First-principles data

Compound & System & Theory & Remark & Segregation energy E$_{seg}$ relative to the slab center (negative = favorable) [eV per N] \\
\hline
a free-standing (001) film of 6 cation layers cut from polar orthorhombic (Pca21) HfO2 & polar axis c, 1×2 cell, with 2 × (OH⁻ added on the positive face and H⁺ added on the negative face), doped with 2 N for O and 1 O vacancy per 52 Å² cell, dopants in the outermost cation layer at the polarization's positive face & PBEsol on r2SCAN+rVV10 geometries & the same calculation in r2SCAN+rVV10 missed its lab check; includes a lasting rearrangement of the host; the doped film is only metastable with the dopants in the middle; includes a rearrangement of a face with the dopants in the middle & -0.684 \\